Simulation summary

We ran HSE on Mn on Al's site in wurtzite AlN in P63mc (charge +2, spin 1, about C3v symmetry, nucleus: Al with 4 N at 1.86 to 2.00 Å, 3.1 Å from the atom with the most spin, mean of 3 alike) (remark: the isotropic part lacks core polarization) and found that its principal ²⁷Al hyperfine coupling of smallest magnitude is 6.10 MHz, its intermediate-magnitude principal component of A(²⁷Al) is 6.34 MHz and its ²⁷Al principal hyperfine constant Aii (largest in magnitude) is 9.66 MHz.
When a complex of carbon substituting for oxygen and gallium substituting for aluminum (CO–GaAl) in corundum (alumina) (charge 0, spin 1, about C1 symmetry, nucleus: Al with 5 O at 1.82 to 2.05 Å and 1 C at 2.13 Å, 2.13 Å from the atom with the most spin) is calculated with HSE (remark: the isotropic part lacks core polarization), the principal ²⁷Al hyperfine coupling of smallest magnitude is 25.4 MHz, the intermediate-magnitude principal component of A(²⁷Al) is 25.5 MHz and the ²⁷Al principal hyperfine constant Aii (largest in magnitude) is 44.6 MHz.